Simulation summary

With DFT (r2SCAN), we obtain for cesium potassium gallium oxide (CsK4GaO4) (Pbca, orthorhombic) a splitting of the top two valence bands of 0.00 eV.

With r2SCAN+rVV10, we obtain for Li3YBr4Cl2 (C2, monoclinic) a splitting of the top two valence bands of 0.24 eV.

With DFT (r2SCAN), we obtain for ordered Mg0.5Cd0.5S (R3m, rhombohedral) a splitting of the top two valence bands of 0.00 eV.

Calculations on SrCaHf2O6 (Imm2) with DFT (r2SCAN) yield a splitting of the top two valence bands of 0.00 eV.

With DFT (r2SCAN), we obtain for calcium indium gallium fluoride (CaInGaF6) (P312, trigonal) a splitting of the top two valence bands of 2.94 eV.

With DFT (r2SCAN), we obtain for sodium scandium rhodium oxide (Na3ScRh2O6) (C2/m, monoclinic) a splitting of the top two valence bands of 0.02 eV.

With DFT (r2SCAN), we obtain for strontium magnesium oxide (SrMgO2) (Pnma, orthorhombic) a splitting of the top two valence bands of 0.00 eV.

Calculations on thallium mercury indium chloride (TlHgInCl2) (P21/m, monoclinic) with r2SCAN+rVV10 yield a splitting of the top two valence bands of 0.50 eV.

With DFT (r2SCAN), we obtain for Cs2TeF6 (P63mc) a splitting of the top two valence bands of 0.00 eV.

Calculations on potassium lanthanum molybdenum oxide (KLaMo2O8) (P-3m1, trigonal) with DFT (r2SCAN) yield a splitting of the top two valence bands of 0.00 eV.

Calculations on Sr2RhH7 (C2/c) with DFT (r2SCAN) yield a splitting of the top two valence bands of 0.18 eV.

With r2SCAN+rVV10, we obtain for Ba2CaSnTe4 (P2/m) a splitting of the top two valence bands of 0.54 eV.

With DFT (r2SCAN), we obtain for bismuth copper sulfide (BiCuS3) (Pnma, orthorhombic) a splitting of the top two valence bands of 0.27 eV.

Calculations on SnS2 (R-3m) with r2SCAN+rVV10 yield a splitting of the top two valence bands of 0.05 eV.

With r2SCAN+rVV10, we obtain for C16H17N5O2 (Cc, monoclinic) a splitting of the top two valence bands of 0.00 eV.

With r2SCAN+rVV10, we obtain for C6H8FeN4O3 (P-1, triclinic) a splitting of the top two valence bands of 0.01 eV.

Calculations on lithium barium lanthanum bromide (LiBaLaBr6) (P-31c, trigonal) with r2SCAN+rVV10 yield a splitting of the top two valence bands of 0.00 eV.

With r2SCAN+rVV10, we obtain for C9H5N (P-1, triclinic) a splitting of the top two valence bands of 0.02 eV.

With DFT (r2SCAN), we obtain for TbMoO4Cl (C2/m, monoclinic) a splitting of the top two valence bands of 0.23 eV.

Calculations on thorium copper phosphide (ThCu2P2) (P-3m1, trigonal) with DFT (r2SCAN) yield a splitting of the top two valence bands of 0.00 eV.

With DFT (r2SCAN), we obtain for beryllium aluminum hydride (BeAlH5) (C2/c, monoclinic) a splitting of the top two valence bands of 0.31 eV.

With DFT (r2SCAN), we obtain for NaAgGeF6 (P-31c, trigonal) a splitting of the top two valence bands of 0.00 eV.

Calculations on Cs4AuBrF2 (I4/mmm, tetragonal) with r2SCAN+rVV10 yield a splitting of the top two valence bands of 1.21 eV.

With r2SCAN+rVV10, we obtain for K3SbTe3 (P213, cubic) a splitting of the top two valence bands of 0.00 eV.

With DFT (r2SCAN), we obtain for sodium thulium yttrium sulfide (Na3TmY2S6) (C2/m, monoclinic) a splitting of the top two valence bands of 0.00 eV.

With r2SCAN+rVV10, we obtain for rubidium arsenide (P63/mmc, hexagonal) a splitting of the top two valence bands of 0.00 eV.

With r2SCAN+rVV10, we obtain for RbKMg2As2 (P4mm) a splitting of the top two valence bands of 0.00 eV.

Calculations on C11H12N2O2 (P21, monoclinic) with r2SCAN+rVV10 yield a splitting of the top two valence bands of 0.00 eV.

With DFT (r2SCAN), we obtain for BiCrO4Cl (C2/m) a splitting of the top two valence bands of 0.25 eV.

Calculations on lithium magnesium hafnium sulfide (Li2MgHfS4) (I-4m2, tetragonal) with DFT (r2SCAN) yield a splitting of the top two valence bands of 0.09 eV.

Calculations on silver lead tin chloride (Ag2PbSnCl6) (R3, rhombohedral) with r2SCAN+rVV10 yield a splitting of the top two valence bands of 0.00 eV.

With DFT (r2SCAN), we obtain for BaLa2GeN4 (Cmcm, orthorhombic) a splitting of the top two valence bands of 0.00 eV.